{"formula": "monoclinic Al₄N₃P", "sg": "Pm, No. 6", "xc": "DFT (PBEsol)", "directionally averaged hole effective mass (harmonic mean) [m0]": 0.380}
{"formula": "monoclinic In₅Cl₃I₂", "sg": "C2/m, No. 12", "xc": "DFT (PBEsol)", "remark": "doubtful: it relaxed to a cell whose proportions differ from the given one's by over 8%", "directionally averaged hole effective mass (harmonic mean) [m0]": 0.284, "Voigt–Reuss–Hill shear modulus [GPa]": 3.67, "Young's modulus (Voigt–Reuss–Hill average) [GPa]": 10.11, "VRH Poisson's ratio": 0.377, "longitudinal sound speed in the polycrystalline material [km s⁻¹]": 1.994}
{"formula": "orthorhombic Mg₅SSe₄", "sg": "Immm, No. 71", "xc": "r2SCAN+D3(BJ)", "directionally averaged hole effective mass (harmonic mean) [m0]": 0.599}
{"formula": "orthorhombic Cd₃Mg₂STe₄", "sg": "Imm2, No. 44", "xc": "PBEsol+D3(BJ)", "directionally averaged hole effective mass (harmonic mean) [m0]": 0.468}
{"formula": "triclinic ZnMg₄STe₂Se₂", "sg": "P1, No. 1", "xc": "DFT (PBEsol)", "directionally averaged hole effective mass (harmonic mean) [m0]": 0.518, "optical transition energy (median) [eV]": 5.289, "mixing energy relative to Mg₄ZnSSe₄ and Mg₄ZnSTe₄ in the P1 structure [meV/atom]": 12.66}
{"formula": "ZnCd3SSeTe2", "sg": "Pm", "xc": "DFT (PBEsol)", "directionally averaged hole effective mass (harmonic mean) [m0]": 0.153, "mixing energy relative to Cd₄SSeTe₂ and Zn₄SSeTe₂ in the Amm2 structure [meV/atom]": 11.37}
{"formula": "zinc-blende CdSe", "sg": "F-43m", "measured": "CdSe (P63mc): hole mass 0.6 m_e (density-of-states)", "xc": "DFT (PBEsol)", "directionally averaged hole effective mass (harmonic mean) [m0]": 0.133}
{"formula": "GaB5N6", "sg": "P-62m", "xc": "r2SCAN+rVV10", "remark": "doubtful", "directionally averaged hole effective mass (harmonic mean) [m0]": 0.970}